Simulation summary

formula & space group & theory & ΔH$_f$ [eV/atom] \\
\hline
Tl$_3$Ac$_2$SbTe$_6$ & C2/m, monoclinic & r2SCAN+rVV10 & -0.94 \\
Nb$_5$B$_2$S$_2$ & Cmce, orthorhombic & r2SCAN & -0.81 \\
CaMo6Te6 & P-6 & r2SCAN+rVV10 & -0.49 \\
GaPSe$_4$ & P2$_1$/c, monoclinic & r2SCAN+rVV10 & -0.35 \\
AgBrCl$_2$ & R$\bar{3}$m, rhombohedral & r2SCAN+rVV10 & -0.38 \\
Ca$_{12}$Cu$_6$Al & Im$\bar{3}$, cubic & r2SCAN & -0.06 \\
Mg2Ag3 & Fdd2 & r2SCAN & -0.15 \\
BaCaMgSe$_3$ & Cmcm, orthorhombic & r2SCAN+rVV10 & -2.02 \\
MgInSn$_4$ & P2$_1$/c, monoclinic & r2SCAN & 0.11 \\
K$_2$FePt$_2$O$_6$ & C2/m, monoclinic & r2SCAN+U & -1.26 \\
Ba$_2$Sr$_8$Mg & P4/mmm, tetragonal & r2SCAN & 0.03 \\
K$_2$ZnSnF$_6$ & R$\bar{3}$, rhombohedral & r2SCAN & -2.67 \\